Compound  Symmetry  Functional  Bulk modulus K [GPa]
ThIr2Si2  P4/nmm  DFT-r2SCAN  204
LiY2CuSn2  P3m1  DFT-r2SCAN  69
Li4Eu2InSb  R-3m  DFT-r2SCAN  33
LaCr2B6  Immm  DFT-PBE  226
NaNbB4  Cmmm  DFT-PBE  160
C15 TaCo2  -  DFT-r2SCAN  229
Ni3Sn4  C2/m  DFT-r2SCAN  113
LaNi4P3  P4/mmm  DFT-r2SCAN  133
Mg2In5Bi  P4/mmm  DFT-PBE  37
GdU2O6  Imm2  r2SCAN+U  197
NaPF6 (sodium hexafluorophosphate)  P21/c  DFT-r2SCAN  12
SnF4  I41/amd  r2SCAN+rVV10  90